DFT (r2SCAN) run on φ-AgIn2 (I4/mcm, no. 140), (001) in-plane biaxial strain of +1.6%, no out-of-plane cell relaxation (remark: doubtful: the k-mesh, or the interpolation on it, may be too coarse) finished: shortest Ag nearest-neighbour distance = 2.870 Å, longest Ag–neighbour distance in the first coordination sphere = 3.001 Å
DFT (PBEsol) run on intermetallic AgCu5Sn2 (Pm, no. 6) finished: shortest Ag nearest-neighbour distance = 2.663 Å, longest Ag–neighbour distance in the first coordination sphere = 2.930 Å
DFT (PBEsol) run on barium lanthanum silver sulfide (Ba2LaAg5S6) (C2/m, no. 12) finished: shortest Ag nearest-neighbour distance = 2.379 Å, longest Ag–neighbour distance in the first coordination sphere = 2.927 Å
DFT (r2SCAN) run on intermetallic Ag3In3Bi2 (Pm, no. 6) finished: shortest Ag nearest-neighbour distance = 2.844 Å, longest Ag–neighbour distance in the first coordination sphere = 3.465 Å